First-principles data

Task: estimate the LAK on r²SCAN geometries result for an O atom (bonded to 4 Zn; 3.22 Å from the defect) at an O vacancy (charge 0; the missing O was bonded to 1 Ga and 3 Zn; nearest metals Zn at 1.5 Å, Zn at 1.6 Å, Zn at 1.6 Å, Ga at 2.6 Å and Zn at 3.2 Å) in amorphous Ga-Zn mixed oxide with a molar Ga-to-Zn ratio of 1:5 (remark: such values missed their lab check; a learned potential made the glass).
Answer: nuclear quadrupole coupling constant C_Q of ¹⁷O -1.95 MHz

Task: estimate the PBEsol ΔSCF on r²SCAN+rVV10 geometries result for a C atom (in C6H14NSi; bonded to 3 H and C; one of 4 alike) of reacted SiH3(NiPr2) (split into C6H14NSi (on O and Ru) and 3 × H (on Ru)) on 0.25 ML O(hcp)/Ru(0001)-(2×2) (adsorbate coverage of 0.99 per nm²) (remark: not checked against measurements; other products may be lower; the hole is probably overscreened in this small cell).
Answer: work-function-corrected C 1s BE shift (adsorbate-free surface Φ added) relative to C bonded to 3 H and C in gas-phase SiH3(NiPr2) -0.56 eV

Q: What does r²SCAN molecular dynamics give for one impact of a neutral 35 eV Ar atom on non-crystalline SiO2 having 1.4 free OH groups per nm² of surface (perpendicular impact on a slab at 0 K, lateral offsets of 0.34 Å from O lying 0.6 Å below the uppermost host atom and 1.46 Å from Si lying 1.2 Å below it, depth negative above that atom) (remark: the total energy wasn't well conserved; one trajectory, not a mean; a learned potential made the glass)?
A: The potential energy gain after 38.3 fs is 15.30 eV, the potential energy gain after 51.6 fs is 20.36 eV, the potential energy gain after 92.1 fs is 17.87 eV, the potential energy gain after 135.4 fs is 18.79 eV, the potential energy gain after 216.9 fs is 15.73 eV and the potential energy gain after 325.6 fs is 12.35 eV.

Task: estimate the r²SCAN (VASP) result for zirconium on a silver site at a coherent twin boundary (CTB) on (111) in cubic Ag (Fm-3m, cubic) (relative to the bulk site) (remark: not checked against measurements).
Answer: relative energy of the site with local hexagonal stacking at a distance of 0.0 Å from the middle of the fault 0.030 eV, relative energy of the site with local cubic stacking at a distance of 2.4 Å from the middle of the fault -0.003 eV and relative energy of the site with local cubic stacking at a distance of 4.8 Å from the middle of the fault 0.003 eV

Task: estimate the optB88-vdW//rev-vdW-DF2 result for CH3CH2O on (CH3)3CN/Mo(110) at a precoverage of 2.9 (CH3)3CN/nm² (lateral cell area: 1.75 nm²) (remark: the same calculation in rev-vdW-DF2 missed its lab check on clean surfaces; the clean surface's cell may differ in width).
Answer: ΔΔE_ads vs. clean surface (positive = weaker binding) 0.40 eV

Task: estimate the PBEsol at r²SCAN's lattice result for the complex formed by a Si-on-C antisite and a C-site vacancy (Si(C)–V(C)) in 4H-SiC (4H polytype, charge +1, C1 symmetry, local vibrational mode: the highest of 2, in a phonon gap) (remark: its lab check passed, but had no case like this).
Answer: vibrational frequency in the harmonic approximation 639 cm⁻¹

Q: What does DFT (r2SCAN) give for the complex formed by a N substitutional on O and a Ti substitutional on Hf (N(O)–Ti(Hf)) in hafnium zirconium oxide (HfZrO4) (Pc, monoclinic) (polar orthorhombic phase, alternating Hf/Zr (001) layers, charge state +3, O site coordinated by 2 Hf (2.04–2.13 Å) and 1 Zr (2.17 Å)) (remark: such values missed their lab check, which had only other elements)?
A: The Hf 4f binding energy shift relative to defect-free bulk in the initial-state approximation (single atom 2.9 Å from the defect centre) is 0.43 eV and the Zr 3d binding energy shift relative to defect-free bulk in the initial-state approximation (single atom 3.0 Å from the defect centre) is 0.53 eV.

Task: estimate the hybrid DFT (HSE06) result for a Rh substitutional on Hf (Rh(Hf)) in ferroelectric orthorhombic HfO2.
Answer: PL band width W(300 K) for hole capture by the -2 state 0.72 eV

Q: What does r²SCAN+rVV10 give for an F atom (in F4Mo; bonded to Mo, and to Ta of the surface; one of 4 alike) of reacted MoF6 (split into F4Mo (on Ta) and 2 × F (on Ta)) on adsorbate-free Ta(110) (adsorbate coverage of 0.81 per nm²) (remark: other products may be lower)?
A: The r(F-Mo) is 2.04 Å, the adsorbate–substrate bond distance d(F–Ta) is 2.14 Å and the Δz above the uppermost heavy atom of the adsorbate-free surface is 2.1 Å.

Q: What does r²SCAN+rVV10 give for the band of the Al-O stretch of OH bonded to Al (one mode per cell) at the reacting site after the step O-H* + HfCl4 → O-HfCl3* + HCl on amorphous Al2O3 with 7.2 OH per nm² (1.1 nm² cell) (remark: such values missed their lab check in r2SCAN+rVV10; one small patch, and a learned potential made the glass; other bonds also changed, which the equation doesn't show; the product may have lower forms)?
A: The vibrational frequency in the harmonic approximation is 886 cm⁻¹ and the harmonic vibrational frequency upon H-to-D isotopic substitution is 862 cm⁻¹.

Q: What does LAK on r²SCAN geometries give for an O atom (bonded to 4 In; 3.43 Å from the defect) at an O vacancy holding two H (charge 0; as two H on metals; the missing O was bonded to 2 In and 2 Zn; nearest metals Zn at 1.9 Å, In at 2.4 Å, Zn at 2.6 Å, In at 2.8 Å and Zn at 3.0 Å) in amorphous In-Zn mixed oxide with a molar In-to-Zn ratio of 1:2 (remark: such values missed their lab check; a learned potential made the glass)?
A: The nuclear quadrupole coupling constant C_Q of ¹⁷O is 1.95 MHz.

Q: What does r²SCAN+rVV10 give for a 3-atom Ta cluster on the bare GaN(10-10) surface (lowest-energy structure found, unreacted with the surface) (remark: this method missed its lab check; the intact adatom is only metastable; rests on an intact structure that is metastable against reacting with the surface; the flat form isn't level)?
A: The per-atom dissociation energy of the supported cluster into isolated adatoms is 0.08 eV and the single-atom removal energy, referenced to an isolated adatom on the surface is 0.78 eV.

Task: estimate the LAK on r²SCAN geometries result for an O atom (bonded to 1 In and 2 Ga; 2.68 Å from the defect) at interstitial H (charge +1; as a hydroxyl; nearest metals Ga at 2.4 Å, Zn at 2.5 Å, Ga at 2.8 Å, Zn at 2.9 Å and Ga at 3.1 Å) in amorphous oxide with a metal composition of In:Ga:Zn = 3:2:1 (remark: such values missed their lab check; a learned potential made the glass; the sign means little, as η is near 1).
Answer: nuclear quadrupole coupling constant C_Q of ¹⁷O -4.28 MHz

Task: estimate the r²SCAN with HSE06 band edges result for the W interstitial (W(i)) in tetragonal indium aluminum phosphide (InAlP2) (P-4m2, tetragonal) (remark: a lower state may be missing; such peaks were too low in GaN).
Answer: photoluminescence peak energy for radiative recombination of a valence-band hole with the defect in charge state 0 1.07 eV

Q: What does r²SCAN+rVV10//rev-vdW-DF2 give for an adlayer of CO on Si/Ti-terminated Ti5Si3(0001) (1.44 nm² cell) (remark: not checked against measurements; the surface itself rearranges; at best metastable in rev-vdW-DF2; run without spin, with rev-vdW-DF2's change with spin added)?
A: The average binding energy per adsorbate at 15.3 per nm², with negative meaning bound is -0.95 eV.

Q: What does r²SCAN + Landauer transport give for Ni substituting for Al at the Σ3 (111)[1-10] symmetric tilt grain boundary in CsCl-type RuAl (solute coverage 6.49 atoms/nm²) (remark: this method missed its lab check on pure metals' clean boundaries; the functionals differ widely on the added resistance; the functionals differ on the solute's moment; may not be converged)?
A: The spin-up resistance-area product is 4.51 fΩ m² and the spin-down channel area-specific resistance is 3.92 fΩ m².